DFT results

Ge$_3$Ni$_5$ (#15), under an applied pressure of 5 GPa by GGA-PBEsol -> V/N 11.7 Å³/atom
NiPdPt$_2$Si$_4$ (#6), +1.2% (100) biaxial strain by GGA-PBEsol -> density of states N(E) averaged over approximately E$_F$ ± 0.2 eV 0.314 states/eV per atom
Ni3Cu3Sn2 (Amm2), -1.5% biaxial strain in the (001) plane by MACE-MPA-0 (machine-learned potential) -> V/N 13.4 Å³/atom
AlGaMg$_2$O$_8$Sc$_2$ (#6), under uniaxial strain of -0.8% in the [100] direction by PET-OMat-S (machine-learned potential) -> E(ε) − E(0) 0.397 meV per atom, uniaxial stress (+ tensile, − compressive) -1.422 GPa
Ge3SiO8 (C2), +2% uniaxial strain along [100] by HSE06@PBE -> calculated band gap 5.47 eV
CaBrCl (P2/m) by GGA-PBE -> directionally averaged hole effective mass (harmonic mean) 2.123 m0
Ge$_3$Pt$_4$Si (#6), +2% (001) biaxial strain by PET-MAD-S 1.6 (machine-learned potential) -> E(ε) − E(0) 7.643 meV per atom, mean in-plane stress σ$_∥$ (positive = tensile) 3.615 GPa
cubic SrTiO3 (Pm-3m), started as Pmmm by HSE -> calculated band gap 3.34 eV [observed: band gap = 3.25 eV (cubic perovskite)]
PX-phase lead titanium oxide, +2.25% (001) biaxial strain by PET-MAD-S 1.6 (machine-learned potential) -> E(ε) − E(0) 4.012 meV per atom, mean in-plane stress σ$_∥$ (positive = tensile) 1.837 GPa
Al$_2$Cu$_3$Ru$_3$ (#166) by LDA -> magnetic moment per atom 0.19 μ_B/atom
thallium antimony telluride (TlSbTe$_2$) (#166) by PET-OMat-S (machine-learned potential) -> Hill shear modulus 12.97 GPa, Young's modulus (Voigt–Reuss–Hill average) 33.69 GPa, single-crystal elastic constant C11 49.11 GPa, single-crystal elastic constant C12 15.22 GPa, single-crystal elastic constant C13 22.74 GPa, single-crystal elastic constant C33 33.54 GPa
Hf$_2$MgO$_6$Zn (#146) by r²SCAN -> lattice parameter a 5.258 Å, c 14.23 Å, crystal density 7.936 g/cc, ⟨d$_{NN}$⟩ 2.020 Å, shortest bond length from O to its first coordination sphere 2.011 Å, longest center-to-vertex distance in the O coordination polyhedron 2.374 Å
Al$_{12}$Nb$_3$Sc (#99) by MACE-MPA-0 (machine-learned potential) -> formation enthalpy -0.36 eV/atom
Al$_4$As$_3$P (#38) by PET-OMat-S (machine-learned potential) (remark: without LO-TO splitting) -> highest-frequency Γ mode without LO–TO splitting 390 cm⁻¹
L12 AuPd$_3$ by GGA-PBE -> density of states N(E) averaged over approximately E$_F$ ± 0.2 eV 1.273 states/eV per atom, mean magnitude of the group velocity on the Fermi surface 2.868 10⁵ m/s
CdGeMgO$_6$Si (#146), +3% (0001) biaxial strain by PBEsol+D3 -> calculated band gap 2.60 eV